CdPa2O6 (space group Immm) / DFT-r2SCAN / r2SCAN band gap without spin-orbit coupling: 3.00 eV
monoclinic Bi$_{7}$O$_{5}$F$_{11}$ (space group C2, no. 5) / DFT-r2SCAN / avg. Bader vol. (Bi): 17.9 Å^3 / avg. Bader vol. (O): 12.6 Å^3 / avg. Bader vol. (F): 14.0 Å^3
cubic InCuNiTi (space group F$\bar{4}$3m, no. 216) / DFT-r2SCAN (remark: metallic, and in good metals electrons carry most of the heat) / B/G: 2.87 / longitudinal speed of sound: 5.17 km s⁻¹ / transverse wave speed c$_{T}$: 2.52 km s⁻¹ / v$_{m}$: 2.83 km s⁻¹ / Debye temp.: 347 K / lower limit of lattice thermal conductivity: 0.96 W/m-K
BaCu6P4 (space group I4/mmm) / DFT-r2SCAN / bare intraband plasma frequency ħω_p: 4.47 eV / lowest bare plasma energy over all polarisations: 2.46 eV / energy of the lowest-lying plasmon: 2.21 eV / energy width of the transparent range above the plasmon: 0.00 eV / LSPR quality factor −ε′/ε″ (λ = 633 nm): 2.8 / solar-weighted absorptance of an optically thick sample: 39 %
rhombohedral Pb$_{7}$TeO$_{13}$ (space group R3m, no. 160) / DFT-r2SCAN / effective mass of electrons: 0.53 m_e
tetragonal AuNaC$_{2}$ (space group P4/mmm, no. 123) / r2SCAN shifted to the HSE06 gap / n(0): 2.20 / electronic dielectric constant: 4.82 / 589 nm refractive index: 2.37 / birefringence in the long-wavelength limit: 0.685 / 589 nm birefringence: 0.842 / direct optical absorption onset E$_{onset}$ at 1 μm⁻¹: 2.88 eV
tetragonal Cu$_{2}$CaF$_{8}$ (space group I422, no. 97) / DFT-r2SCAN / electron DOS mass m$_{de}$: 7.4 m_e / conduction band effective density of states N$_{c}$ at 300 K: 5e+20 per cm³ / splitting between the lowest and second-lowest conduction bands: 0.05 eV / valence-band hole effective mass: 7.2 m_e / density of states effective mass of holes: 12 m_e / N$_{V}$ (300 K): 1e+21 per cm³
Sr2CaSn9 (space group P4/mmm) / DFT-r2SCAN / small-sphere absorption in water over the 400–700 nm range: 8.9 μm²/μm³ / small-sphere absorption in water over the 700–1350 nm range: 1.8 μm²/μm³
orthorhombic Y$_{3}$O$_{4}$Cl (space group Cmcm, no. 63) / DFT-r2SCAN / C$_{44}$: 28.1 GPa / C$_{55}$: 72.3 GPa / C$_{66}$: 5.5 GPa
Li6HO(PO4) (space group F-43m) / DFT-r2SCAN / closest P–O contact distance: 1.54 angstrom / closest Li–O contact distance: 1.91 angstrom / closest Li–H contact distance: 2.89 angstrom
orthorhombic Sn$_{5}$CaSr$_{2}$ (space group Cmcm, no. 63) / DFT-r2SCAN / bulk modulus B$_{0}$: 37 GPa
monoclinic NpAc$_{2}$LaO$_{8}$ (space group P2/m, no. 10) / DFT-r2SCAN / closest Np–O contact distance: 1.99 angstrom / closest La–O contact distance: 2.39 angstrom / closest Ac–O contact distance: 2.44 angstrom
tetragonal ZnBeGe$_{2}$As$_{4}$ (space group I$\bar{4}$, no. 82) / DFT-HSE06 / calculated E$_{g}$: 1.30 eV
orthorhombic Cr$_{2}$BiSbO$_{8}$ (space group Cmmm, no. 65) / r2SCAN+U / mean Cr spin moment together with the spin it induces in its surroundings: 3 μ_B
monoclinic C$_{13}$H$_{11}$N$_{3}$O$_{7}$ (space group P2$_{1}$, no. 4) / r2SCAN+rVV10 / energy above the convex hull: 389 meV atom⁻¹ / cohesion energy: 4.97 eV/atom / density ρ: 1.66 g/cm3
monoclinic Sr$_{2}$NaIO$_{6}$ (space group P2$_{1}$/c, no. 14) / DFT-r2SCAN / B/G: 1.72 / longitudinal speed of sound: 5.27 km s⁻¹ / transverse wave speed c$_{T}$: 3.02 km s⁻¹ / v$_{m}$: 3.35 km s⁻¹ / Debye temp.: 418 K / lower limit of lattice thermal conductivity: 1.1 W/m-K
orthorhombic Zn$_{6}$YSr$_{5}$ (space group Cmmm, no. 65) / DFT-r2SCAN (remark: metallic, and in good metals electrons carry most of the heat) / B/G: 1.56 / longitudinal speed of sound: 3.62 km s⁻¹ / transverse wave speed c$_{T}$: 2.13 km s⁻¹ / v$_{m}$: 2.36 km s⁻¹ / Debye temp.: 232 K / lower limit of lattice thermal conductivity: 0.48 W/m-K
tetragonal ZnRuSc$_{2}$C (space group P4/mmm, no. 123) / DFT-r2SCAN / bare intraband plasma frequency ħω_p: 3.46 eV / lowest bare plasma energy over all polarisations: 3.39 eV / energy of the lowest-lying plasmon: 15.12 eV / solar-weighted absorptance of an optically thick sample: 47 % / T$_{lum}$ (film thickness 10 nm): 25 % / bandwidth of hyperbolic dispersion: 0.02 eV
BaYS2 (space group R3m) / r2SCAN+rVV10 / calculated E$_{g}$: 0.00 eV
tetragonal WFr$_{2}$F$_{6}$ (space group I4/mmm, no. 139) / r2SCAN+U / magnetic moment per atom: 0.22 μB/atom
tetragonal PdFeSi (space group P4/nmm, no. 129) / DFT-r2SCAN / bare intraband plasma frequency ħω_p: 2.74 eV / lowest bare plasma energy over all polarisations: 2.38 eV / energy of the lowest-lying plasmon: 18.85 eV / LSPR quality factor −ε′/ε″ (λ = 633 nm): 0.07 / solar-weighted absorptance of an optically thick sample: 45 % / T$_{lum}$ (film thickness 10 nm): 30 %
tetragonal AgCaSr$_{4}$ (space group P4/mmm, no. 123) / DFT-r2SCAN / Ag 4d orbital occupancy per atom: 9.9 / centre of gravity of the occupied Ag 4d states with respect to the Fermi energy: -4.81 eV
monoclinic ZrZn$_{2}$F$_{8}$ (space group C2/m, no. 12) / DFT-HSE06 / calculated E$_{g}$: 7.07 eV
rhombohedral Ga$_{12}$Ni$_{6}$Ba (space group R$\bar{3}$m, no. 166) / DFT-r2SCAN / absorptive part of the interband relative permittivity at 3 eV: 16 / absorptive part of the interband relative permittivity at 5 eV: 8.3